Q: What does RPBE on rescaled r2SCAN geometries give for the H_i-N_i defect pair in aluminum (#225) (supercell size: 108 sites) (remark: not checked against measurements)?
A: The maximum binding energy among the configurations examined (attraction positive) is 0.138 eV.

Q: What does r2SCAN with half a core hole give for an O atom (neighbours Ga at 1.87 Å (which has 4 O), Zn at 1.89 Å (3 O), Zn at 2.06 Å (4 O), Zn at 2.12 Å (4 O); 3.26 Å from the defect) at an O vacancy (charge +2; the missing O was bonded to 2 Ga and 2 Zn; nearest metals Zn at 1.8 Å, Zn at 2.5 Å, Ga at 2.5 Å, Ga at 2.6 Å and Zn at 3.5 Å) in low-density non-crystalline InGaZnO4 (mass density 5.24 g/cm³) (smeared by 1 eV, energy axis anchored to the peak position measured for ZnO) (remark: such values missed their lab check; a learned potential made the glass; includes a lasting rearrangement of the glass)?
A: The photon energy at which the O K-edge absorption cross section first reaches 0.25 Mb is 532.24 eV, the E_centroid (O K-edge XAS, 528–548 eV) is 539.30 eV, the E_peak (O K-edge XAS, peak 1 of 4) is 534.7 eV, the energy of the 2nd of 4 peaks in the O K-edge XANES is 537.7 eV, the energy of the 3rd of 4 peaks in the O K-edge XAS spectrum is 541.7 eV and the O K-edge NEXAFS peak position (4th of 4) is 547.3 eV.

Q: What does HSE06 on r2SCAN geometries give for an O atom (neighbours Ga at 1.86 Å (which has 4 O), Ga at 1.94 Å (5 O), Zn at 2.05 Å (4 O), Zn at 2.17 Å (4 O); 2.48 Å from the defect) at an O vacancy holding one H (charge -1; as H on metal; the missing O was bonded to 3 Ga and 1 Zn; nearest metals Ga at 1.5 Å, Ga at 1.8 Å, Zn at 2.2 Å, Ga at 2.4 Å and Zn at 3.4 Å) in a-In–Ga–Zn–O with cation ratio In:Ga:Zn = 1:4:1 (remark: such values missed their lab check; a learned potential made the glass; it may ionize in a larger cell; metals trap two of the electrons, and in HSE06 such forms are almost never as stable as charge +1)?
A: The electric quadrupole coupling constant C_Q of the O-17 nucleus is -3.25 MHz and the quadrupolar asymmetry is 0.46.

Q: What does ωB97M-V/SMD//B3LYP-D4 give for the aqueous-phase TS2 for Si-N bond dissociation of the silicon nitride cluster Si(NHSiH3)(OH)2-NHSiH3 by HF2⁻ accompanied by NH4⁺ (3 further explicit waters, etchant at 1 mol/L, its parts already together, associative path; at this point: H transfer)?
A: The Si-N Wiberg bond order (bond to the leaving group) is 0.60, the IAO partial charge of the central Si is 1.82 e and the IAO partial charge of the leaving nitrogen atom is -1.08 e.

Task: estimate the r2SCAN result for the Va_Ga–Y_Ga pair in gallium(III) phosphide (at the lowest point of the migration energy curve) (remark: not checked against measurements).
Answer: lowest eigenvalue of the elastic dipole tensor in charge state -3, with the Fermi level at the VBM (positive for lattice expansion) -5.2 eV, median eigenvalue of P_ij for q = -3 and E_F = E_v (positive = lattice expansion) 4.3 eV and most positive principal value of the elastic dipole tensor for charge state -3, Fermi level pinned at the VBM (positive for an expansive defect) 6.2 eV

Q: What does RPBE//r2SCAN+rVV10 give for the reaction Sn(SCH3)2* + F* + CH3SH(g) → Sn(SCH3)3* + HF(g) at a top Sn atom (originally bonded to 5 O and 1 F) on fluorinated rutile SnO2(110) surface with F coverage of 9.3 nm⁻² (surface area of 1.29 nm² per cell) (remark: not checked against measurements; a state may be metastable; sensitive to the slab's thickness)?
A: The ligand uptake energy (negative = exothermic) is 0.09 eV.

Task: estimate the r2SCAN+rVV10 result for polar orthorhombic (Pca21) ZrO2 with Sc on 6.25% of the cation sites and Mo on 3.12% of the cation sites (stress-free, one quasi-random Zr29Sc2MoO64 cell, uniform polarization reversal with the polar and spacer layers swapping roles) (remark: not checked against measurements).
Answer: ΔE between final and initial polarization states, E_final − E_initial, with dopants kept on their original sites 1.9 meV per formula unit and spontaneous polarization P_s (half the switched charge along c) 53.0 μC/cm2

Q: What does LAK on r2SCAN geometries give for an O atom (bonded to 4 Zn; 3.78 Å from the defect) at an O vacancy holding one H (charge +1; as H on metal; the missing O was bonded to 5 Zn; nearest metals Zn at 2.1 Å, Zn at 2.1 Å, Zn at 2.4 Å, Zn at 2.4 Å and Zn at 2.8 Å) in gallium zinc oxide (amorphous, 1 Ga per 5 Zn) (remark: such values missed their lab check; a learned potential made the glass)?
A: The electric quadrupole coupling constant C_Q of the O-17 nucleus is 3.06 MHz.